When the (110) surface plane of K₂Se₅ (dipotassium pentaselenide) (space group #12) (12.3 Å thick film) is calculated with HSE06, the theoretical band gap is 2.06 eV.
When the (101) surface plane of intermetallic RuCu₂Al₃ (space group #123) (14.2 Å thick film) is calculated with BEEF-vdW, the theoretical band gap is 0.00 eV.
When the (101̄1) surface plane of intermetallic Ca₄Pt₃ (space group #166) (12.4 Å thick film) is calculated with HSE06, the theoretical band gap is 0.00 eV.
When a (100) film of Ca2MgPt2 (about 9 Å thick, with Sr for the outermost Ca) is calculated with optB88-vdW, the theoretical band gap is 0.00 eV.
We ran PBEsol on the (010) surface of Pd6AuZn2 (space group Fmmm) (10.9 Å film) and found that its theoretical band gap is 0.00 eV.
When the (001) surface plane of rubidium silver sulfide RbAgS₃ (space group #15) (3.5 Å thick film) is calculated with HISS, the theoretical band gap is 3.55 eV.
We ran HSE06 on Ti4TaN4 (space group I4/m) and found that its theoretical band gap is 0.00 eV.
When the barium aluminum germanide BaAl₂Ge₂ (space group #139) is calculated with vdW-DF2, the theoretical band gap is 0.00 eV.
We ran PBEsol on the uranium copper arsenide U₂Cu₄As₅ (space group #139) and found that its theoretical band gap is 0.00 eV.
We ran HSE06 on the (100) surface plane of intermetallic BaCuGa₃ (space group #107) (8.8 Å thick film) and found that its theoretical band gap is 0.00 eV.
When the (100) surface of SrPd2Sb (space group Pnma) (3.9 Å film) is calculated with r2SCAN, the theoretical band gap is 0.00 eV.
When the (010) surface plane of ordered Rb₀.₅Na₂.₅As (space group #71) (8.9 Å thick film) is calculated with sX-LDA, the theoretical band gap is 0.36 eV.
When the (100) surface plane of perovskite strontium hafnium sulfide (3.5 Å thick film) is calculated with HSE06, the theoretical band gap is 1.56 eV.
When the (001) surface plane of ordered Mg₀.₅Zn₀.₅SiO₃ (space group #15) (9.9 Å thick film) is calculated with r2SCAN, the theoretical band gap is 3.02 eV.
When Cu₂WSe₄ (copper tungsten selenide) (space group #111) is calculated with v2-sregTM, the theoretical band gap is 1.02 eV.
When Sn2GeTe2Se2 (space group C2/m) is calculated with r2SCAN, the theoretical band gap is 0.00 eV.